Calculated properties

Crystal  System  Functional  Average bond length for the stretching mode [angstrom]
OH-terminated α-cristobalite SiO₂(101) with 4.9 single Si-OH groups per nm²  band of the O-H stretch of weakly hydrogen-bonded OH bonded to Si (the higher in wavenumber of 2 such; one mode per cell) at the reacting site before the step O-H* + Ir(MeCp)(chd) → O-Ir(chd)* + MeCpH (chd = 1,3-cyclohexadiene), 1.6 nm² per periodic cell  rev-vdW-DF2  0.976